Computed values

Ge dangling bond (backed by two Ge and one Si) with added H near the interface of SiO2 on relaxed Si0.25Ge0.75(001), Si0.25Ge0.75 side of interface 2, d = 0.5 Å / HSE06 (remark: one site in one model; a lower structure may be missing; this method missed its lab check) / binding energy (positive if bound) relative to interstitial H 8.6 Å into the Si0.25Ge0.75 (Fermi level at the VBM of Si0.25Ge0.75) 2.15 eV / binding energy (positive if bound) relative to interstitial H 8.6 Å into the Si0.25Ge0.75 (Fermi level at mid-gap of Si0.25Ge0.75) 2.03 eV / binding energy (positive if bound) relative to interstitial H 8.6 Å into the Si0.25Ge0.75 (Fermi level at the CBM of Si0.25Ge0.75) 1.20 eV